Crystal, Symmetry, System, Method, Remark, Result
ScVO3, Pnma, "+1% uniaxial strain along [010], other dimensions held", hybrid DFT (HSE06), -, theoretical electronic band gap 2.41 eV
CrMnPt4Al2, "P4mm, #99", -, PET-OMat-S (machine-learned potential), -, cell volume per atom 14.7 Å³ per atom
InBi4Se7, "P-3m1, #164", (0001)-plane biaxial strain: +2%, HISS+SOC, "doubtful: the average over energy may be far from the value at the Fermi level itself, and can even change the other way", DOS within ~0.4 eV of E_F 0.262 states/eV per atom
SrMnWO6, "P312, #149", -, SevenNet-l3i5 (machine-learned potential), without LO-TO splitting, highest-frequency Γ mode without LO–TO splitting 738 cm^-1
Ge2Bi2S5, -, "sheet, on the lattice of Ge2Bi2Se5", HSE12s, -, EA 5.58 eV
AlAsSiS, P3m1, +1% biaxial strain in the (0001) plane, HSE06+D3, -, cell volume per atom 23.1 Å³ per atom
AgCuF6, "P312, #149", -, PBEsol+DMFT, -, maximum long-time d-shell magnetic moment in the paramagnetic phase 0.270 μB; instantaneous d-shell moment (maximum over sites) 0.962 μB
FeCoNi14, "Amm2, #38", -, DFT (PBEsol), -, enthalpy of formation 0.00 eV/atom